Relaxed structures from a DFT study of Mn on Ga's site at the Ga core of the Frank partial of vacancy type in GaAs (F-43m)

They can include metastable forms and reference structures, such as a clean host or a free molecule. Learned potentials proposed many of the starting structures, and made any amorphous part.

The defect in the dipole's cell (As308Ga307Mn, charge +2, net moment 4.3 μB), relaxed in r2SCAN:
616
Lattice="21.3215 -21.2769 -1.8854 20.0624 21.2769 1.9412 0 0 16.0337" pbc="T T T"
As 23.968 -11.875 0.05
Ga 26.287 -11.045 0.027
As 26.284 -8.578 0.032
Ga 28.532 -7.609 0.006
As 33.068 -7.43 0.033
Ga 7.865 -6.643 0.043
As 28.485 -5.143 0.025
Ga 23.991 -4.559 0.041
As 7.915 -4.174 0.031
Ga 30.652 -4.051 0.03
As 35.292 -3.719 0.05
Ga 10.277 -3.619 -0.032
Ga 3.358 -2.958 0.03
As 24.067 -2.126 0.039
Mn 29.174 -1.643 0.042
Ga 26.308 -1.24 0.018
As 3.504 -0.473 0.042
As 37.733 -0.349 0.048
As 19.116 -18.34 0.091
Ga 21.502 -17.58 0.093
As 21.587 -15.117 0.072
Ga 23.944 -14.341 0.059
Ga 16.95 -14.105 0.077
As 16.998 -11.639 0.071
Ga 19.345 -10.955 0.065
Ga 12.43 -10.408 0.077
As 19.37 -8.504 0.063
As 12.442 -7.952 0.089
Ga 21.692 -7.763 0.053
Ga 14.812 -7.392 0.06
Ga 35.283 -6.244 0.051
As 21.693 -5.317 0.053
As 14.841 -4.958 0.061
Ga 17.187 -4.327 0.067
Ga 37.659 -2.842 0.055
As 17.238 -1.907 0.089
Ga 19.553 -1.171 0.068
Ga 12.699 -0.593 0.093
Ga 14.954 2.124 0.216
As 12.6 1.741 0.867
Ga 9.47 7.568 1.784
As 7.361 6.183 1.938
As 14.092 7.666 1.924
As 9.532 10.034 1.875
As 16.308 11.033 1.949
Ga 11.681 11.342 1.912
Ga 27.459 -14.296 2.033
As 27.468 -11.79 2.04
Ga 29.675 -10.629 2.009
As 29.741 -8.149 2.034
Ga 25.135 -7.788 2.045
Ga 31.864 -6.791 2.035
As 25.121 -5.34 2.045
As 4.508 -3.838 2.032
Ga 6.895 -3.169 2.033
Ga 34.104 -2.872 2.045
As 7.176 -0.655 2.023
As 34.099 -0.279 2.045
Ga 4.818 0.315 2.021
Ga 31.89 0.988 2.004
As 22.995 1.178 2.041
Ga 25.309 1.94 2.025
As 4.973 2.817 2.01
As 32.166 3.47 2.022
Ga 7.378 3.603 2.017
Ga 34.551 4.028 2.025
As 25.311 4.35 2.02
As 18.538 4.527 2.043
Ga 27.664 4.902 2.013
Ga 20.827 5.304 2.025
As 34.654 6.514 2.014
As 27.73 7.341 2
As 20.846 7.743 1.992
Ga 30.107 7.857 2.006
Ga 23.162 8.479 1.995
Ga 16.339 8.59 1.962
As 30.123 10.315 1.998
As 23.188 10.921 1.981
Ga 25.529 11.599 1.987
Ga 18.616 11.869 1.964
As 25.563 14.047 1.977
As 18.64 14.325 1.955
Ga 20.981 15.105 1.965
As 21.049 17.564 1.958
As 22.687 -18.408 2.102
Ga 17.949 -17.49 2.095
As 25.12 -15.15 2.067
As 18.066 -15.012 2.081
Ga 20.427 -14.282 2.078
As 20.475 -11.819 2.069
As 13.545 -11.339 2.071
Ga 22.81 -11.055 2.057
Ga 15.899 -10.72 2.074
As 22.828 -8.598 2.055
As 15.917 -8.268 2.075
As 8.958 -7.57 2.054
Ga 18.265 -7.625 2.069
Ga 11.308 -6.965 2.064
As 18.286 -5.187 2.072
As 11.323 -4.48 2.07
Ga 20.6 -4.456 2.062
Ga 27.365 -4.415 2.07
As 31.897 -4.2 2.068
Ga 13.731 -4.113 2.067
As 20.677 -2.019 2.063
As 27.649 -1.995 2.088
As 13.701 -1.717 2.074
Ga 22.98 -1.247 2.054
Ga 16.078 -1.071 2.081
Ga 38.969 0.459 2.053
As 16.256 1.321 2.092
Ga 18.524 2.097 2.061
Ga 13.993 5.271 2.127
As 11.569 4.752 2.537
As 12.746 1.504 3.386
As 10.85 6.891 3.662
Ga 12.896 8.288 3.905
As 12.891 10.727 3.922
As 15.151 14.26 3.942
As 17.511 17.602 3.949
As 19.981 20.877 3.949
Ga 26.271 -11.05 4.049
As 12.445 -7.938 4.045
Ga 28.502 -7.597 4.045
As 33.072 -7.438 4.038
As 35.288 -3.72 4.05
Ga 3.359 -2.962 4.028
Ga 29.527 -1.681 4.02
As 3.509 -0.478 4
Ga 1.173 0.396 3.996
As 30.547 0.499 4.024
Ga 35.387 0.525 4.044
As 26.405 1.155 4.049
Ga 21.865 2.019 4.049
Ga 15.041 2.119 4.027
As 8.557 2.612 4.045
As 35.629 3.052 4.034
Ga 3.754 3.648 3.995
As 28.741 4.114 4.049
As 21.918 4.453 4.036
Ga 31.132 4.473 4.036
Ga 24.228 5.188 4.038
Ga 17.433 5.352 4.045
As 31.213 6.932 4.017
Ga 33.579 7.477 4.02
As 24.274 7.618 3.999
As 17.439 7.785 3.986
Ga 26.617 8.265 3.983
Ga 19.737 8.589 3.997
As 26.643 10.701 3.984
As 19.75 11.036 3.975
Ga 29.017 11.247 3.999
Ga 15.134 11.781 3.951
Ga 22.077 11.797 3.982
As 22.122 14.252 3.972
Ga 24.476 14.966 3.983
Ga 17.474 15.134 3.955
Ga 19.881 18.401 3.958
As 19.117 -18.343 4.102
Ga 21.503 -17.585 4.107
As 21.584 -15.122 4.085
Ga 23.939 -14.347 4.075
Ga 16.949 -14.109 4.083
As 23.959 -11.882 4.064
As 17 -11.643 4.076
Ga 19.346 -10.954 4.073
Ga 12.438 -10.394 4.06
As 26.273 -8.59 4.051
As 19.374 -8.503 4.071
Ga 21.696 -7.761 4.062
Ga 14.811 -7.371 4.085
Ga 7.858 -6.639 4.059
Ga 35.283 -6.244 4.052
As 21.701 -5.315 4.063
As 28.497 -5.199 4.05
As 14.833 -4.933 4.094
Ga 23.999 -4.549 4.058
Ga 17.184 -4.323 4.078
As 7.9 -4.167 4.063
Ga 30.531 -3.868 4.07
Ga 37.653 -2.842 4.064
As 24.078 -2.115 4.062
As 17.239 -1.903 4.067
Ga 19.553 -1.164 4.058
Ga 26.328 -1.221 4.091
Ga 12.704 -0.783 4.133
As 37.728 -0.349 4.055
Ga 8.248 0.109 4.147
As 19.564 1.267 4.091
As 15.17 4.514 4.087
Ga 10.267 -3.643 4.176
Ga 11.027 3.095 4.251
As 10.352 -1.225 4.814
Ga 28.626 1.822 4.801
Ga 9.555 7.326 5.784
As 9.595 9.886 5.83
As 7.349 6.146 5.9
As 13.994 7.536 5.938
Ga 11.676 11.325 5.917
Ga 27.495 -14.317 6.048
As 27.488 -11.809 6.037
Ga 29.713 -10.673 5.959
As 29.777 -8.192 6.01
Ga 31.885 -6.772 6.042
As 4.472 -3.855 6.042
As 27.742 -1.955 6.048
As 34.138 -0.326 6.046
Ga 4.671 0.336 6.03
Ga 31.942 0.872 6.03
Ga 25.226 1.919 6.042
As 4.956 2.819 5.999
As 32.162 3.41 6.028
Ga 7.377 3.596 6.016
Ga 34.535 4.021 6.035
As 25.344 4.346 6.03
Ga 27.677 5.06 6.029
Ga 20.812 5.294 6.041
As 34.652 6.509 6.026
As 27.713 7.457 6.013
As 20.859 7.735 5.998
Ga 30.112 7.88 6.014
Ga 16.251 8.523 5.98
Ga 23.172 8.48 6.002
As 30.132 10.334 6.007
As 23.19 10.92 5.989
As 16.283 10.987 5.961
Ga 25.535 11.579 5.995
Ga 18.594 11.846 5.974
As 25.563 14.033 5.989
As 18.629 14.308 5.963
Ga 20.973 15.096 5.972
As 21.048 17.558 5.963
As 22.699 -18.407 6.114
Ga 17.945 -17.489 6.101
As 25.139 -15.151 6.075
As 18.063 -15.01 6.09
Ga 20.424 -14.28 6.086
As 20.476 -11.816 6.078
As 13.535 -11.317 6.078
Ga 22.81 -11.048 6.068
Ga 15.899 -10.732 6.079
As 22.834 -8.589 6.066
As 15.919 -8.286 6.077
Ga 25.14 -7.769 6.055
As 8.972 -7.576 6.061
Ga 18.264 -7.629 6.076
Ga 11.357 -7.093 6.077
As 25.144 -5.317 6.057
As 18.283 -5.193 6.078
As 11.408 -4.665 6.083
Ga 20.597 -4.46 6.068
Ga 27.397 -4.382 6.053
As 31.892 -4.257 6.051
Ga 13.742 -4.008 6.1
Ga 6.837 -3.17 6.064
Ga 34.082 -2.93 6.055
As 20.648 -2.025 6.071
As 13.852 -1.563 6.14
Ga 22.957 -1.256 6.064
Ga 16.2 -1.028 6.087
As 6.927 -0.639 6.083
Ga 38.976 0.454 6.061
As 22.947 1.17 6.052
As 16.056 1.376 6.134
Ga 18.39 2.113 6.08
As 18.51 4.539 6.07
Ga 13.898 5.085 6.073
As 12.109 3.442 6.384
As 10.382 -1.19 7.342
Ga 28.623 1.829 7.274
As 10.706 6.871 7.841
Ga 12.825 8.215 7.931
As 12.869 10.683 7.93
As 15.14 14.254 7.948
Ga 26.286 -11.047 8.045
As 26.288 -8.588 8.05
Ga 28.532 -7.62 8.024
As 33.071 -7.446 8.048
As 28.509 -5.211 8.039
As 7.915 -4.174 8.048
Ga 10.277 -3.62 7.985
Ga 3.358 -2.959 8.046
Ga 26.361 -1.216 8.04
Ga 8.335 0.205 7.963
Ga 1.172 0.397 8.034
As 30.543 0.498 8.032
As 26.406 1.162 8.036
As 8.588 2.821 8.045
As 35.627 3.047 8.038
Ga 3.775 3.649 8.005
As 28.741 4.122 8.015
As 21.924 4.452 8.042
Ga 31.133 4.477 8.017
Ga 24.229 5.194 8.017
As 31.213 6.936 8.017
Ga 33.576 7.493 8.024
As 24.271 7.622 8.014
As 17.447 7.785 7.982
Ga 26.614 8.269 8.036
Ga 19.743 8.585 7.992
As 26.64 10.702 8.014
As 19.749 11.032 7.981
Ga 29.012 11.245 8.01
Ga 15.111 11.768 7.954
Ga 22.076 11.791 7.99
As 22.112 14.244 7.98
Ga 24.462 14.953 7.988
Ga 17.467 15.132 7.962
As 17.511 17.602 7.956
Ga 19.886 18.403 7.965
As 20.006 20.88 7.957
As 19.116 -18.341 8.106
Ga 21.502 -17.581 8.109
As 21.587 -15.118 8.089
Ga 23.943 -14.342 8.076
Ga 16.951 -14.103 8.093
As 23.968 -11.878 8.067
As 17 -11.637 8.087
Ga 19.347 -10.951 8.082
Ga 12.431 -10.406 8.094
As 19.374 -8.5 8.08
As 12.442 -7.95 8.106
Ga 21.696 -7.757 8.07
Ga 14.812 -7.391 8.077
Ga 7.865 -6.643 8.06
Ga 35.277 -6.252 8.067
As 21.703 -5.311 8.07
As 14.841 -4.958 8.078
Ga 24.002 -4.543 8.058
Ga 17.187 -4.327 8.084
Ga 30.547 -3.878 8.052
As 35.284 -3.728 8.065
Ga 37.648 -2.846 8.071
As 24.1 -2.11 8.056
As 17.235 -1.906 8.106
Ga 29.542 -1.692 8.052
Ga 19.547 -1.169 8.085
Ga 12.699 -0.593 8.109
As 3.505 -0.474 8.058
As 37.722 -0.352 8.064
Ga 35.376 0.519 8.058
As 19.568 1.262 8.054
Ga 21.867 2.019 8.057
As 15.111 4.53 8.118
Ga 17.389 5.355 8.079
Ga 14.956 2.124 8.234
Ga 10.727 4.358 8.159
As 12.602 1.739 8.883
Ga 9.471 7.567 9.802
As 14.087 7.673 9.939
As 9.534 10.027 9.892
Ga 11.68 11.34 9.928
Ga 27.46 -14.296 10.05
Ga 29.684 -10.63 10.029
As 29.764 -8.164 10.042
Ga 27.398 -4.39 10.037
As 4.508 -3.838 10.049
As 27.724 -1.959 10.046
As 7.177 -0.655 10.039
Ga 4.819 0.315 10.037
Ga 31.891 0.992 10.036
As 4.973 2.816 10.026
As 32.166 3.474 10.036
Ga 7.378 3.603 10.034
Ga 34.551 4.032 10.037
As 25.305 4.362 10.041
Ga 27.655 4.917 10.044
Ga 20.828 5.305 10.045
As 7.362 6.181 9.954
As 34.655 6.518 10.029
As 27.729 7.352 10.025
As 20.847 7.744 10.011
Ga 30.108 7.859 10.024
Ga 23.163 8.479 10.015
Ga 16.337 8.592 9.978
As 30.124 10.318 10.016
As 23.188 10.922 10
As 16.304 11.034 9.966
Ga 25.53 11.597 10.009
Ga 18.613 11.869 9.98
As 25.563 14.045 9.996
As 18.637 14.324 9.971
Ga 20.979 15.104 9.982
As 21.049 17.563 9.975
As 22.687 -18.408 10.118
Ga 17.951 -17.488 10.108
As 25.121 -15.151 10.083
As 18.067 -15.011 10.097
Ga 20.428 -14.28 10.094
As 20.478 -11.816 10.085
As 27.474 -11.793 10.055
As 13.545 -11.34 10.088
Ga 22.814 -11.05 10.072
Ga 15.899 -10.72 10.091
As 22.835 -8.591 10.07
As 15.917 -8.268 10.091
Ga 25.143 -7.774 10.053
As 8.957 -7.571 10.072
Ga 18.265 -7.625 10.084
Ga 11.307 -6.965 10.081
Ga 31.888 -6.776 10.052
As 25.144 -5.322 10.057
As 18.287 -5.187 10.088
As 11.322 -4.481 10.087
Ga 20.601 -4.454 10.074
As 31.894 -4.264 10.051
Ga 13.73 -4.114 10.084
Ga 6.895 -3.169 10.05
Ga 34.067 -2.915 10.061
As 20.676 -2.017 10.074
As 13.7 -1.717 10.091
Ga 22.979 -1.246 10.056
Ga 16.075 -1.071 10.098
As 34.084 -0.297 10.054
Ga 38.968 0.457 10.063
As 22.993 1.181 10.062
As 16.257 1.322 10.11
Ga 25.302 1.956 10.054
Ga 18.525 2.097 10.08
As 18.538 4.528 10.061
Ga 13.992 5.275 10.142
As 11.569 4.753 10.553
As 12.746 1.503 11.402
As 10.849 6.89 11.68
Ga 12.894 8.291 11.925
As 12.887 10.729 11.943
Ga 28.503 -7.599 12.027
As 28.496 -5.202 12.043
Ga 30.534 -3.877 12.031
Ga 3.358 -2.961 12.044
Ga 29.533 -1.69 12.024
Ga 26.329 -1.226 12.026
As 3.509 -0.478 12.016
Ga 1.173 0.396 12.011
As 30.565 0.485 12.048
Ga 35.393 0.526 12.039
Ga 15.04 2.121 12.043
As 35.631 3.053 12.044
Ga 3.754 3.648 12.011
As 31.213 6.931 12.033
Ga 33.579 7.476 12.036
As 24.275 7.619 12.021
As 17.437 7.786 12.003
Ga 26.62 8.259 12.014
Ga 19.736 8.589 12.015
As 26.644 10.696 12.008
As 19.748 11.037 11.992
Ga 29.017 11.246 12.017
Ga 15.131 11.781 11.97
Ga 22.076 11.797 12
As 15.147 14.259 11.962
As 22.121 14.252 11.989
Ga 24.475 14.966 12
Ga 17.47 15.133 11.973
As 17.509 17.601 11.963
Ga 19.88 18.4 11.973
As 19.981 20.876 11.963
As 19.116 -18.341 12.117
Ga 21.503 -17.585 12.122
As 21.584 -15.122 12.101
Ga 23.939 -14.348 12.09
Ga 16.949 -14.109 12.099
As 23.959 -11.883 12.079
As 16.999 -11.644 12.092
Ga 26.271 -11.051 12.057
Ga 19.346 -10.955 12.089
Ga 12.436 -10.398 12.077
As 26.274 -8.591 12.06
As 19.373 -8.504 12.086
As 12.444 -7.941 12.062
Ga 21.696 -7.761 12.074
Ga 14.81 -7.373 12.101
As 33.073 -7.442 12.062
Ga 7.857 -6.639 12.076
Ga 35.283 -6.246 12.078
As 21.7 -5.316 12.076
As 14.832 -4.934 12.111
Ga 23.998 -4.549 12.057
Ga 17.183 -4.324 12.093
As 7.9 -4.167 12.08
As 35.289 -3.722 12.062
Ga 37.654 -2.843 12.076
As 24.078 -2.116 12.061
As 17.238 -1.903 12.083
Ga 19.552 -1.165 12.07
As 37.732 -0.35 12.065
As 26.415 1.151 12.063
As 19.565 1.266 12.11
Ga 21.866 2.018 12.069
As 8.556 2.611 12.062
As 28.746 4.096 12.066
As 15.168 4.516 12.103
As 21.918 4.452 12.056
Ga 31.134 4.471 12.055
Ga 24.227 5.189 12.063
Ga 17.432 5.353 12.063
Ga 10.267 -3.644 12.193
Ga 12.704 -0.783 12.151
Ga 8.248 0.109 12.164
Ga 11.025 3.094 12.266
As 10.351 -1.225 12.831
Ga 28.644 1.802 12.824
Ga 9.557 7.324 13.806
As 7.349 6.145 13.917
As 9.596 9.884 13.853
Ga 11.677 11.322 13.948
Ga 29.705 -10.674 13.977
As 29.756 -8.179 14.02
Ga 27.363 -4.41 14.021
As 31.903 -4.204 14.032
As 27.674 -1.994 14.003
Ga 4.67 0.336 14.047
Ga 31.971 0.87 14.046
As 4.956 2.819 14.016
As 32.167 3.408 14.044
Ga 7.377 3.595 14.034
Ga 34.539 4.02 14.048
As 25.349 4.333 14.049
As 34.653 6.507 14.042
As 27.718 7.425 14.039
As 13.993 7.537 13.957
As 20.857 7.735 14.015
Ga 30.111 7.874 14.032
Ga 16.25 8.523 13.998
Ga 23.171 8.479 14.021
As 30.13 10.329 14.024
As 23.189 10.92 14.007
As 16.282 10.987 13.979
Ga 25.534 11.58 14.014
Ga 18.593 11.847 13.992
As 25.562 14.033 14.007
As 18.628 14.309 13.98
Ga 20.972 15.097 13.989
As 21.047 17.558 13.978
As 22.698 -18.406 14.131
Ga 17.948 -17.488 14.119
As 25.138 -15.151 14.092
As 18.063 -15.01 14.107
Ga 20.423 -14.281 14.103
Ga 27.493 -14.318 14.064
As 20.473 -11.818 14.094
As 27.484 -11.808 14.052
As 13.533 -11.322 14.095
Ga 22.807 -11.053 14.083
Ga 15.897 -10.735 14.096
As 22.826 -8.596 14.08
As 15.917 -8.288 14.094
Ga 25.132 -7.784 14.063
As 8.971 -7.577 14.077
Ga 18.263 -7.631 14.092
Ga 11.357 -7.094 14.094
Ga 31.866 -6.793 14.059
As 25.12 -5.337 14.068
As 18.282 -5.195 14.094
As 11.408 -4.666 14.1
Ga 20.595 -4.463 14.081
Ga 13.742 -4.009 14.117
As 4.471 -3.853 14.058
Ga 6.836 -3.169 14.08
Ga 34.122 -2.892 14.071
As 20.648 -2.028 14.083
Ga 22.956 -1.259 14.064
Ga 16.201 -1.029 14.104
As 6.927 -0.639 14.1
As 34.171 -0.311 14.056
Ga 38.977 0.457 14.074
As 22.956 1.166 14.071
As 16.054 1.376 14.15
Ga 25.241 1.905 14.06
Ga 18.388 2.112 14.096
As 18.508 4.539 14.087
Ga 27.69 5.019 14.061
Ga 13.896 5.086 14.09
Ga 20.81 5.294 14.06
As 13.853 -1.564 14.158
As 12.107 3.442 14.398
Ga 28.709 1.721 15.305
As 10.382 -1.19 15.359
As 10.707 6.865 15.861
Ga 8.335 0.204 15.98
As 30.652 0.321 16.035
As 26.433 1.135 16.048
Ga 3.774 3.649 16.021
As 28.758 4.045 16.039
Ga 31.138 4.467 16.036
Ga 24.232 5.186 16.034
As 31.21 6.927 16.034
Ga 33.574 7.486 16.041
As 24.272 7.617 16.03
As 17.447 7.784 15.998
Ga 12.826 8.21 15.954
Ga 26.616 8.262 16.049
Ga 19.743 8.586 16.009
As 12.873 10.678 15.953
As 26.64 10.697 16.028
As 19.75 11.033 15.997
Ga 29.012 11.243 16.027
Ga 15.113 11.766 15.975
Ga 22.075 11.792 16.007
As 22.112 14.246 15.997
As 15.144 14.253 15.97
Ga 24.462 14.955 16.004
Ga 17.47 15.133 15.981
As 17.512 17.603 15.971
Ga 19.888 18.404 15.981
As 20.006 20.88 15.972
Ga 1.171 0.398 16.052
Ga 35.393 0.527 16.078
As 19.568 1.26 16.069
Ga 21.867 2.016 16.071
As 8.587 2.82 16.062
As 35.63 3.051 16.056
As 21.925 4.449 16.058
As 15.11 4.529 16.134
Ga 17.388 5.354 16.096
Ga 10.727 4.351 16.178
